First-principles data

r2SCAN, Reuss's bound at 300 K gives orthorhombic YAlO3 a r2SCAN-calculated K_Reuss at room temperature of 201.0 GPa. In the lab, YAlO3 (Pnma) shows a bulk modulus of 192 GPa (GdFeO3-type perovskite, isothermal, from high-pressure compression). r2SCAN+rVV10 predicts that the (2 0 -1) surface of Ba3Ge2N2 (P2_1/m, No. 11) has a surface formation energy of 0.67 J/m2. r2SCAN gives Nb5Si3B (P6_3/mcm, No. 193) a hyperbolic window width ΔE of 0.00 eV, a C* of 5, a color coordinate L* of 78, a color coordinate a* of 0.00, a b* component in CIE L*a*b* color space of 5 and a minimum plasma frequency over polarization directions of 3.36 eV. r2SCAN predicts that the (1 0 0) surface of CuInGeSe4 (I-4, No. 82) has a surface formation energy of 0.41 J/m2. r2SCAN predicts that Mn4GaAl5 (P4/mmm) has a bulk modulus B0 of 108 GPa. Boltzmann equation in PET-MAD, on a structure that the potential relaxed and DFT didn't predicts that Sr3Ge2O7 (I4/mmm, No. 139) (temperature: 600) has a proportion of lattice thermal conductivity due to interband phonon tunnelling at 600 K (Boltzmann transport, machine-learned interatomic potential) of 18.14 %, a MLIP-BTE ratio of four-phonon to total scattering for heat-conducting modes at T = 600 K of 9.8 %, a thermal-conductivity-weighted median phonon mean free path at 600 K from the BTE with a machine-learning interatomic potential of 10.6 nm, a MLIP lattice thermal conductivity in the a direction at 600 K from the phonon BTE of 4.56 W/(m·K), a κL along b at 600 K (BTE, MLIP) of 4.56 W/(m·K) and a lattice thermal conductivity along [001] at 600 K obtained by solving the BTE with MLIP force constants of 2.79 W/(m·K). r2SCAN gives ordered Mg0.5Cd0.5Se (I-42d, No. 122) a cell volume per atom of 27.5 Å^3/atom. r2SCAN gives CuMg2GaSe4 (I-4, No. 82) a modulus of rigidity (G) of 23 GPa and a tensile modulus of 60 GPa. HSE06 predicts that CsZr2(AsO4)3 (R-3c, No. 167) has a calculated band gap Eg of 6.64 eV. HSE06 predicts that Zn2PBr (I-42d) has an E_form of -0.58 eV/atom. r2SCAN gives the (1 0 2) surface of AgCd2AlS4 (I-42m, No. 121) a surface formation energy of 0.53 J/m2. r2SCAN gives Ba3MgNb2O9 (P-3m1, No. 164) an E_form of -3.23 eV/atom.